Computed values

formula; case; theory; remark; result
fourth transition state in the aqueous cleavage of the Y-O bond of Y(OH)2(H2O)-OSi(OH)3 (a cluster model of a silicate of Y) by HF2⁻; "3 further explicit waters, etchant at 1 mol/L, a path on which the metal first binds the new group; at this point: Y-O breaks"; ωB97M-V/SMD//B3LYP-D4; -; "bond order (Wiberg) of the Y–O linkage to the departing fragment 0.05; IAO partial charge of the central Y 1.57 e; charge of the departing O atom in the intrinsic atomic orbital basis -0.94 e"
Si(100)-(2×1)-H phase with all dimers doubly occupied as H–Si–Si–H; "band of the rock of CH3 bonded to Si (the highest in wavenumber of 3 such; 3 modes per cell) at the reacting site after the step Si-H* + SiMe3(NMe2) → Si-SiMe3* + HNMe2, 1.2 nm² cell"; r2SCAN+rVV10; the product may have lower forms; "intensity-weighted ⟨ν̃_harm⟩ 844 cm-1; harmonic wavenumber with deuterium substituted for hydrogen 709 cm-1"